First-principles data

Calculations on a Si dangling bond (backed by three O) near the interface of SiO2 on the polar faces of 4H-SiC (4.6 Å into the amorphous SiO2 from interface 1, the Si face, (0001), of 4H-SiC against SiO2, total charge 0, reaction: Si• + NH3 → Si-NH2 + H) with RPBE + transition-state theory with a kT/h prefactor (remark: one path at one site in one model; the bonds that change differ from those named; not checked against measurements) yield a log10 of the backward rate constant in s⁻¹, including ZPE correction, at 125 °C of 8.4 and a log10 of the backward rate constant in s⁻¹, including ZPE correction, at 400 °C of 10.5. Calculations on Ti₂SnC MAX phase (r2SCAN structure) with DFT (PBEsol) yield a ballistic conductance per unit area across the (0001) plane of 0.326 ×10¹⁵ S/m², a ballistic conductance per unit area across the (101̄0) plane of 0.627 ×10¹⁵ S/m², a ballistic conductance per unit area across the (112̄0) plane of 0.628 ×10¹⁵ S/m² and a ballistic conductance per unit area across the (101̄1) plane of 0.630 ×10¹⁵ S/m². With TASK on r²SCAN geometries, we obtain for InP (F-43m) with Ge on 3.7% of the P sites (7.3×10²⁰ cm⁻³) (periodic array of neutral dopants, at the undoped r2SCAN+rVV10 lattice, no spin-orbit coupling) (remark: the same calculation in HSE06 missed its lab check) a theoretical E_g(doped) − E_g(undoped), taken between host-like band edges of -0.198 eV. Calculations on wurtzite Al₀.₈₃Sc₀.₁₇N alloyed with Gd at 8.33% of the cation sites (stress-free, one quasi-random Al36Sc8Gd4N48 cell) with DFT (LDA) yield a c-axis longitudinal speed of sound under open-circuit conditions of 8.41 km s⁻¹. With optB88-vdW//rev-vdW-DF2, we obtain for MoNBr* on the Mo/N-terminated β-Mo₂N(001) surface (remark: the same calculation in rev-vdW-DF2 missed its lab check) an E_f (vs. Mo(s), HBr(g), NH₃(g), H₂(g)) of -1.56 eV. With r²SCAN+rVV10, we obtain for P21/c HfO₂ with 18.8% of the cations replaced by Ga, charge-balanced by O vacancies at 4.69% site concentration (stress-free, one quasi-random Hf26Ga6O61 cell) a theoretical density of 9.296 g cm⁻³ and an effective polar phonon frequency of 339 1/cm. Calculations on Nb on Ga's site in CuAu-I ordered InGaAs2 (P-4m2) (net spin 1 μB at charge +1 and 2 μB at charge 0) with HISS (remark: such barriers missed their lab check, and real ones can be far lower) yield an electron capture barrier E_b (classical, CCD, initial charge state q = +1) of 0.38 eV, a nonradiative electron capture barrier in the Marcus approximation, charge state +1 before capture of 0.36 eV, a classical barrier for hole capture at charge state 0 (configuration-coordinate diagram) of 0.07 eV and an E_b (Marcus), hole capture, q = 0 of 0.07 eV. Calculations on a 3-atom Ru cluster on W(110) (lowest form found, unreacted with the surface) with r²SCAN+rVV10 (remark: this method missed its lab check) yield an island binding energy per atom with respect to well-separated adatoms (> 0 if bound) of 0.02 eV, a ΔE for detaching one adatom to infinite separation on the surface of 0.20 eV, an excess energy per atom relative to the bulk metal of 0.04 eV and a binding energy per atom relative to free atoms (positive = bound) of 6.63 eV. With rev-vdW-DF2, we obtain for the reaction Ru(acac)2* → Ru(CH3C(O)CC(CH3)O)(acac)* + H* on Ru/Si-terminated CsCl-type RuSi(110) (acac: acetylacetonate) (remark: this method puts whole depositions too far uphill) a reaction energy for separately adsorbed reactants and products of 0.18 eV. Calculations on an O atom (bonded to 2 In and 1 Ga; 3.18 Å from the defect) at an O vacancy (charge +2; the missing O was bonded to 1 In, 1 Ga and 2 Zn; nearest metals Zn at 2.0 Å, Zn at 2.3 Å, In at 2.6 Å, Ga at 2.9 Å and Ga at 3.2 Å) in a-In–Ga–Zn–O with cation ratio In:Ga:Zn = 5:1:3 with DFT (r2SCAN) (remark: such values missed their lab check; a learned potential made the glass; includes a lasting rearrangement of the glass) yield a ¹⁷O C_Q of 3.88 MHz and an asymmetry parameter of the nuclear quadrupole interaction of 0.62. Calculations on the gas-phase dissociation TeMeCl → TeMe + Cl with CCSD(T)//ωB97X-D3(BJ) (remark: not checked against measurements) yield a BDE at 0 K of 2.58 eV. With r²SCAN+rVV10, we obtain for a 6-atom Co cluster on monolayer WSe2 (remark: this method missed its lab check; reactions weren't searched for, so a lower one may exist) an energy of the configuration with broken surface bonds relative to the lowest-energy intact one of -1.66 eV. With r²SCAN+rVV10, we obtain for one H2O molecule in organosilicate glass (SiCOH) with 25% of its bridges as Si-CH₂-Si (Si₃₂C₁₆O₄₈H₃₂ model) (at one cell's bottleneck, centred 1.75 Å from the nearest atom of the undisturbed glass, closest contact H to O 1.89 Å, at the transition state) (remark: the glass is a bond-switching model) a net molecular charge (Bader) of 0.00 e, a largest bond distance within the molecule of 0.972 Å, a largest single-atom displacement of the glass network of 0.49 Å and an energy cost of deforming the glass of 0.11 eV. Calculations on an In atom (with a share of the trapped electrons; neighbours O at 2.14, 2.16, 2.28 and 2.60 Å; nearest metal In at 2.84 Å; 4.36 Å from the defect) at interstitial H (charge -1; as a hydroxyl; nearest metals Ga at 2.4 Å, In at 2.5 Å, In at 2.6 Å, Zn at 2.7 Å and In at 3.0 Å) in a-In–Ga–Zn–O with cation ratio In:Ga:Zn = 2:1:1 with r²SCAN ΔSCF (remark: not checked against measurements; a learned potential made the glass; it may ionize in a larger cell; metals trap two of the electrons, and in HSE06 such forms are almost never as stable as charge +1; without the cell's charged background, about 0.2 eV higher per unit of positive charge) yield an In 3d binding energy relative to the average for indium in the defect-free film of -0.24 eV. With r²SCAN-D4//ωB97X-D3(BJ), we obtain for the gas-phase ligand exchange Rh(CH2CHCH2)3 + Al(CH3)3 → Rh(CH2CHCH2)2(CH3) + Al(CH2CHCH2)(CH3)2 (remark: not checked against measurements) a heat of reaction ΔH at 298 K of 63.1 kJ/mol. With ωB97X-D3(BJ), we obtain for the pre-reaction complex of the gas-phase silylation AlF₃ + Si₂H₆ → Al(SiH₃)F₂ + SiH₃F (singlet) an aluminum–fluorine distance for the bond that the reaction cleaves of 1.66 Å, a bond order (Mayer) of the Al–F bond broken on going from reactants to products of 1.06, an internuclear distance R(Si-Si) of the bond that undergoes scission of 2.33 Å, a MBO(Si–Si), bond broken by the reaction of 0.93, an Al-Si internuclear distance for the bond formed in going from reactants to products of 2.93 Å and an Al–Si Mayer BO (bond made in the reaction) of 0.17. Calculations on aqueous [Hf(H3SiO4)(OH)3(H2O)2] (octahedral, singlet, ligand bound by 1 O, protonated at O ×3; ligand, in any protonation state: silicate) with ωB97M-V/SMD//B3LYP-D4 with 12 explicit outer waters yield a summed IAO partial charge of the outer waters of 0.18 e. With transition-state theory on HSE06-D3(BJ)//r²SCAN+rVV10, we obtain for the reaction O-TiCl3* + H2O → O-TiCl2(OH)* + HCl (co-reactant's ligand exchange; following O-H* + TiCl4 → O-TiCl3* + HCl; the grafted Ti is bonded to one O and one OH of the surface) on amorphous InGaZnO4 with 6.9 OH per nm² (1.16 nm² cell) (remark: r2SCAN+rVV10 missed its lab check on barriers; one patch of a glass that a learned potential made; the products lie above the transition state) a log10 of the rate coefficient in s⁻¹ for crossing the barrier out of the adsorbed state at 300 °C of 7.6 and a log10 of the rate coefficient in s⁻¹ for crossing the barrier out of the adsorbed state at 400 °C of 8.4. Calculations on monoclinic (P21/c) HfO2 with La on 12.5% of the cation sites, Ce on 6.25% of the cation sites and compensating vacancies on 3.12% of the O sites (stress-free, one quasi-random Hf26La4Ce2O62 cell) with DFT (PBEsol) yield an average low-frequency dielectric constant at constant strain of 21.2, a smallest principal value of ε_r^S (static) of 18.2, a middle eigenvalue of the static dielectric tensor at fixed strain of 22.1 and a largest principal static relative permittivity ε^S of 23.2. Calculations on the thermal TiSi ALD cycle TiCl₄/purge/SiH₃Cl/purge on Si-terminated TiSi(210) (axes b < c < a) (doses: 10 Pa for 2 s then 100 Pa for 10 s, with 5 s purges) with a mean-field microkinetic model on RPBE//rev-vdW-DF2 (worse than guessing on published processes) (remark: this model missed its lab check; no growth of TiSi; that may be false, as this functional puts deposition too far uphill; the amount may depend on the film's assumed reach) yield a net Si GPC at 400 °C of 0.00 atoms/nm² and a net Ti GPC at 400 °C of 0.00 atoms/nm². With PBE0-D3(BJ) on r²SCAN+rVV10 geometries, we obtain for the reaction B-O + NH3 → B-NH2 + H-O of one molecule with one B-O bond in BPSG with an atomic ratio B:P:Si = 3:2:14 (modeled as Si₂₈B₆P₄O₇₅) (at one 1.38 Å bond picked for a low transition state, with the attacked B bonded to 3 O, and the leaving O to 1 B and 1 P at an angle of 140° to the bond) (remark: barely checked against measurements; the glass is a bond-switching model; other bonds change too; probably about 0.2 eV too low, to judge by coupled cluster on molecules) an E_TS (vs. free gas + empty glass) of 0.12 eV and an E_a (from the molecule's lowest state next to the bond) of 1.01 eV. Calculations on gaseous CF3I⁺ (doublet, cation of: trifluoroiodomethane) with ωB97X-D3(BJ) yield a C–F distance (center to ligand) of 1.296 Å, a C–I distance of 2.311 Å, a minimum F-C-F angle of 113 degrees, a θ_max(F–C–F) of 114 degrees, a minimum bond angle θ(F–C–I) of 103 degrees and a largest ∠F–C–I of 106 degrees. With ωB97M-V/SMD//B3LYP-D4 with no outer waters, we obtain for the aqueous conversion of [CoF5(H2O)]²⁻ (octahedral, singlet) to [CoF5]²⁻ (trigonal bipyramidal, quintet) (balanced by liquid water) (remark: not checked against measurements; a species may have a lower form) a standard Gibbs energy change at 25 °C of -15.8 kJ/mol. With r²SCAN-D4//PBE0-D3(BJ), we obtain for the gas-phase reaction PH3 + NH3 → PH2(NH2) + H2 (remark: not checked against measurements) a heat of reaction at 298 K (ΔH, negative if exothermic) of 39.7 kJ/mol. With r²SCAN+rVV10 + harmonic transition-state theory on rescaled r²SCAN geometries and vibrations, we obtain for interstitial H diffusion in Ti₂N (P4₂/mnm, no. 136) (no tunneling, in the fastest direction, along [001]) (remark: not checked against measurements; rough, as the barrier is comparable to kT) a base-10 logarithm of the diffusivity D (m²/s) at 100 °C of -6.9, a base-10 logarithm of the diffusivity D (m²/s) at 400 °C of -6.6, a base-10 logarithm of the diffusivity D (m²/s) at 800 °C of -6.4, an Arrhenius activation energy E_a of diffusion at 400 °C of 0.06 eV and a log₁₀ of the diffusivity prefactor in m²/s at 400 °C of -6.2. With DFT (r2SCAN), we obtain for TiN (Fm3̄m, no. 225) (under a constant hydrostatic pressure of 8 GPa, in tension along [100], other stresses relaxed, stress and strain counted from the hydrostatic state) (remark: past the first instability in r2SCAN) a transverse strain perpendicular to the loading direction and to [010] at 10% tensile strain of -1.4 %, a transverse strain perpendicular to the loading direction and to [010] at 12.5% tensile strain of -1.8 %, a transverse strain perpendicular to the loading direction and to [010] at 15% tensile strain of -2.1 %, a transverse strain perpendicular to the loading direction and to [010] at 17.5% tensile strain of -2.4 % and a transverse strain perpendicular to the loading direction and to [010] at 20% tensile strain of -2.7 %. With DFT (r2SCAN), we obtain for the (100) surface of RuAl (Pm-3m) (17.9 Å slab, relaxed in the 1×1 cell, cut between atomic planes 1.49 Å apart, with Ru outermost on one side and Al on the other, on the side cut with Ru outermost, for the Al atom 1.46 Å below the outermost atom) (remark: r2SCAN probably overstates the clean faces' magnetism) a vertical shift from the bulk lattice site (positive towards the vacuum) of -0.06 Å, a lateral displacement relative to the bulk-terminated position of 0.00 Å, a Bader charge of 2.03 e, a closest Al-Ru contact of 2.549 Å and a local magnetic moment of 0.03 Bohr magnetons. Calculations on a Zn atom (neighbours O at 1.87, 1.90 and 2.03 Å; nearest metal In at 2.80 Å; 1.8 Å from the defect) at an O vacancy (charge +1; the missing O was bonded to 1 In and 2 Zn; nearest metals Zn at 1.8 Å, In at 2.0 Å, Zn at 2.3 Å, Zn at 3.4 Å and Zn at 3.5 Å) in amorphous In-Zn oxide (In:Zn = 1:1) with LAK on r²SCAN geometries (remark: a learned potential made the glass; this form is never the stable one in HSE06) yield a s-projected atomic spin population (PAW sphere) of 0.026 electrons, a p-projected spin density integrated over the atomic PAW sphere of 0.046 electrons and a local d spin magnetization in the PAW sphere of 0.016 electrons. Calculations on the reaction TiF4(g) + 8 SiH3Cl(g) → TiSi2(s) + 4 SiCl2(g) + 2 SiF2(g) + 12 H2(g) with rev-vdW-DF2 (remark: this method missed its lab check, putting depositions too far uphill) yield an electronic contribution to the reaction energy of 6.68 eV, a Gibbs reaction energy at 200 °C, all gases at 1 bar each of 0.83 eV, a Gibbs reaction energy at 300 °C, all gases at 1 bar each of -0.25 eV and a Gibbs reaction energy at 400 °C, all gases at 1 bar each of -1.34 eV. With HISS, we obtain for a Si dangling bond (backed by two N and one O) near the interface of Si2N2O on Si(001) (3.5 Å into the amorphous Si2N2O from interface 1, total charge 0, reaction: Si-H + HF → Si-F + H2) (remark: one path at one site in one model; not checked against measurements) a forward energy barrier of 1.64 eV. Calculations on an O atom (bonded to 2 In and 2 Zn; 3.32 Å from the defect) at an O vacancy holding one H (charge -1; as H on metal; the missing O was bonded to 1 In, 1 Ga and 1 Zn; nearest metals Ga at 1.4 Å, In at 1.8 Å, Zn at 2.2 Å, In at 3.2 Å and Zn at 3.3 Å) in a-In–Ga–Zn–O with cation ratio In:Ga:Zn = 4:2:3 with LAK on r²SCAN geometries (remark: such values missed their lab check; a learned potential made the glass; it may ionize in a larger cell; metals trap two of the electrons, and in HSE06 such forms are almost never as stable as charge +1) yield a ¹⁷O C_Q of 2.06 MHz. Calculations on the reaction Si-N + H2 → Si-H + H-N of one molecule with one Si-N bond in a-Si₂N₂O (at one 1.73 Å bond picked as typical, with the attacked Si bonded to 1 O and 3 N, and the leaving N to 3 Si at angles of 86° and 119° to the bond) with PBE0-D3(BJ) on r²SCAN+rVV10 geometries (remark: not checked against measurements; a learned potential made the glass) yield a pre-reaction complex (PRC) formation energy from the free gas molecule and the empty glass host of 0.78 eV.